Calculated properties

At the PBEsol on HSE06 geometries level, a pair made of substitutional Sn and substitutional Au in Si (defect charge +1, total spin 1, approximate point group C3v) (remark: the ground state is unsure) shows a net unpaired spin on all gold atoms combined of 0.26 electrons, a net unpaired spin on all silicon atoms combined of 1.72 electrons and a net unpaired spin on all tin atoms combined of 0.02 electrons.